Simulation summary

[a learned potential, on a structure that it relaxed and DFT didn't] TaCoSi [Pnma], partner: Cu(001): Wad on Cu(001) (MLIP energies and geometry, not DFT-relaxed) = 3.93 J/m², ratio of work of adhesion to work of cohesion for the interface with Cu(001) (relaxed and evaluated with a machine-learning interatomic potential, without DFT relaxation) = 1.03